Calculations on a 2D form of ZrS₂Br₂ in #12 (2L) with r²SCAN+D3(BJ) yield an E_vac − E_CBM of 4.57 eV.
With DFT-r2SCAN, we obtain for the (100) surface of MgZnO2 in P-4m2 (4.9 Å film) an E_vac − E_CBM of 3.24 eV.
Calculations on a neutral missing barium atom (Va_Ba) in BaTiV₂O₈ in #12 (supercell size: 48 atoms, reference: pure elements) with r²SCAN+D3(BJ) yield a formation energy of 12.15 eV.
With DFT-r2SCAN, we obtain for Y₆LaSbO₁₂ in #148 (remark: doubtful: the cell and its end members may not have kept one structure) a ΔE_mix vs. R-3 Y₃SbO₆ and R-3 Y₃LaO₆ of 9.595 meV per atom.
Calculations on a film, in (001) orientation, of Sr₂SbBr (t_film ≈ 10 Å, surface ∥ parent {100}_cubic) with WC yield an E_vac − E_CBM of 2.79 eV.
With DFT-r2SCAN, we obtain for neutral antisite aluminum on the zinc sublattice (Al_Zn) (site 1 of 2) in BaZn₂Al in #160 (32-atom supercell) a density of electronic states g(E) within roughly 0.4 eV on either side of the Fermi level of 0.596 states/eV per atom.
Calculations on the (100) surface of In4GaAs5 in I-4 (9.5 Å film) with PBEsol+D3 yield a valence band maximum below the vacuum level of 4.63 eV.
Calculations on Ta₂Mo₄B₃C in #38 with DFT (LDA) yield a density of electronic states g(E) within roughly 0.4 eV on either side of the Fermi level of 0.539 states/eV per atom.
Calculations on germanium on the carbon site (Ge_C) in MnCO₃ in #13 (site fraction 1/6) with r²SCAN+rVV10 (remark: not the ground state; doubtful: it includes the strain energy of another functional's geometry) yield a substitution energy E_sub of 0.96 eV.
Calculations on the Ti₃Cu₄Al₂(11-20) surface in #164 (6.4 Å thick layer) with DFT-HSE06 (remark: doubtful: it includes the strain energy of another functional's geometry) yield a surface energy of 1.76 J/m².
With DFT-r2SCAN, we obtain for the (110) surface of MoRh3Al2 in P4/mmm (6.1 Å film) an average nearest-neighbor distance of 2.541 Å, a vertical distance between the film's topmost and bottommost nuclei of 4.352 Å and a shortest nearest-neighbor distance of 2.496 Å.
With MVS, we obtain for neutral interstitial hydrogen (Hᵢ) in Hf₆CN₂ in #162 (27-atom supercell) a density of electronic states g(E) within roughly 0.4 eV on either side of the Fermi level of 0.542 states/eV per atom.
Calculations on Sc₃FeAg₂ in #65 with DFT-HSE06 yield a density of electronic states g(E) within roughly 0.4 eV on either side of the Fermi level of 0.564 states/eV per atom.
Calculations on iron on the germanium site (Fe_Ge) in spinel Ni₂GeO₄ (site fraction 1/4) with DFT-r2SCAN yield a total spin moment per cell of 20 μB and a largest single-site spin moment (m_max) of 3.735 μB.
Calculations on Ta₂Mn₃Au in #194 with DFT-r2SCAN yield a density of electronic states g(E) within roughly 0.4 eV on either side of the Fermi level of 0.838 states/eV per atom.
Calculations on the TaH₂(111) surface in #225 (20.8 Å thick layer) with DFT-r2SCAN yield a vertical distance between the film's topmost and bottommost nuclei of 19.74 Å and a shortest nearest-neighbor distance of 1.869 Å.
With PBEsol+DMFT, we obtain for calcium on the gallium site (Ca_Ga) in B2 CoGa (25% Ca doping) a maximum long-time d-shell magnetic moment in the paramagnetic phase of 0.124 μB and a max. instantaneous d moment of 1.363 μB.
With DFT-HSE06, we obtain for K₂MgGeSe₄ in #121 a calculated energy gap of 3.06 eV.
Calculations on the WRh₅(10-10) surface in #189 (8.1 Å thick layer) with DFT-HSE06 yield a density of electronic states g(E) within roughly 0.2 eV on either side of the Fermi level of 0.899 states/eV per atom.
Calculations on the IrAsTe(001) surface in #14 (15.5 Å thick layer) with DFT-HSE06 yield a calculated lowest direct bandgap of 0.907 eV.
Calculations on a neutral missing nickel atom (V_Ni) in LaNi₂GeN in #15 (supercell size: 30 atoms, reference: pure elements) with PET-OMat-S (machine-learned potential) yield a formation energy of 1.38 eV.
Calculations on SrLuF₅ in #15 with SevenNet-0 (machine-learned potential) yield an average volume per atom of 13.5 A^3/atom.
With DFT-r2SCAN, we obtain for neutral interstitial boron (Bᵢ) in La₂Zn₄Ga₃Sn in #115 (supercell size: 30 atoms, reference: pure elements) a formation energy of 2.79 eV.
Calculations on tin on the tantalum site (Sn_Ta) in GdTaO₄ in #13 (site fraction 1/4) with DFT-r2SCAN yield a total spin moment per cell of 27 μB and a largest single-site spin moment (m_max) of 6.927 μB.
With HSE12s, we obtain for the Pt₇Ag₅(100) surface in #10 (5.9 Å thick layer) a density of electronic states g(E) within roughly 0.2 eV on either side of the Fermi level of 0.403 states/eV per atom.
Calculations on the GeO₂(100) surface in #62 (9.7 Å thick layer) with r²SCAN+rVV10 yield an E_vac − E_CBM of 3.95 eV.
With r²SCAN+D3(BJ), we obtain for Hg₃In₂GaTe₃I₃ in #157 an average volume per atom of 35.7 A^3/atom.
With PBEsol+DMFT, we obtain for Si substituting for Sb in Ti3Sb in I4/mmm (1 in 9) a maximum long-time d-shell magnetic moment in the paramagnetic phase of 0.579 μB and a max. instantaneous d moment of 1.741 μB.
With DFT-r2SCAN, we obtain for Zr3Pt3ZnGa2 in Amm2 (remark: doubtful: the cell and its end members may not have kept one structure) a ΔE_mix vs. P-62m ZrPtGa and P-62m ZrPtZn of -6.404 meV per atom.
With HSE06+D3(BJ), we obtain for niobium on the tungsten site (Nb_W) (next to 6 Se) in W₃MoS₂Se₆ in #8 (site fraction 1/6) a calculated largest spacing between adjacent energy levels near the Fermi level of 0.662 eV and a calculated energy gap between occupied and unoccupied states of 0.000 eV.
With optB88-vdW, we obtain for the Na₂InGaSe₄(100) surface in #82 (6.7 Å thick layer) an E_vac − E_CBM of 4.22 eV.
Calculations on the FrAgF₅(100) surface in #12 (8.9 Å thick layer) with DFT-HSE06 yield a density of electronic states g(E) within roughly 0.2 eV on either side of the Fermi level of 0.060 states/eV per atom.